Calculated properties

Q: What does DFT (r2SCAN) give for PrPdGa in Pnma?
A: The electronic DOS at the Fermi energy is 0.58 per eV per atom.

Q: What does DFT (r2SCAN) give for BaPd5Ga3 in Cmcm?
A: The electronic DOS at the Fermi energy is 0.42 per eV per atom.

Q: What does DFT (r2SCAN) give for Pd4Au3Ga2 in C2/m?
A: The electronic DOS at the Fermi energy is 0.28 per eV per atom.

Q: What does DFT (r2SCAN) give for Na2CdSn in P63/mmc?
A: The electronic DOS at the Fermi energy is 0.059 per eV per atom.

Task: estimate the DFT (r2SCAN) result for TaNb6Mo in Cmmm.
Answer: electronic DOS at the Fermi energy 1.17 per eV per atom

Q: What does DFT (r2SCAN) give for La3Cu2Si4 in C2/m?
A: The electronic DOS at the Fermi energy is 0.41 per eV per atom.

Q: What does r2SCAN+rVV10 give for Pb2U3Se8 in C2/m?
A: The electronic DOS at the Fermi energy is 0.39 per eV per atom.

Q: What does DFT (r2SCAN) give for Y4Fe3C5 in C2/m?
A: The electronic DOS at the Fermi energy is 0.34 per eV per atom.